First-principles data

Experimentally, SiO2 (amorphous) has an electron affinity of 0.9 eV (298 K). According to HSE06@PBE, a (0001) slab of α-quartz silica (slab thickness = 5.5 Å) has an EA of 4.21 eV.
At the rev-vdW-DF2 level, WNbS₂Se₂ in P-6m2 shows an E_f of -0.87 eV per atom.
At the PET-OMat-S (machine-learned potential) level, half-Heusler MgNiBi in F-43m shows a cell volume per atom of 20.4 Å^3/atom.
According to PBEsol, a (010) slab of Co₂FeMn in Imm2 (slab thickness = 8.0 Å) has a mean NN distance of 2.381 angstrom, a film thickness measured between the outermost atomic centers of 6.159 angstrom and a shortest interatomic contact of 2.336 angstrom.